Simulation summary

bare (0001) face of ruthenium, pentakis(dimethylamido)tantalum adsorbed on a full inhibitor layer of aniline (bound by aniline → C6H6N* + ½ H2; 1.9 per nm²), less one molecule per cell,, surface cell area 1.57 nm²
functional: r2SCAN+rVV10
minimum H(molecule)–Ru(surface) distance: 2.16 Å
height of the precursor Ta atom above the topmost heavy atom of the undisturbed layer: 2.7 Å
net Bader charge of the adsorbed molecule: 0.00 e